DFT results

ordered Sn₀.₅Ge₀.₅Te (R-3m) was studied in PBEsol (remark: doubtful: it includes the strain energy of another functional's geometry), where its energy of formation equals -0.21 eV per atom.

Sr₄BiSb (Cmmm) was studied in PBEsol, where its energy of formation equals -0.84 eV per atom.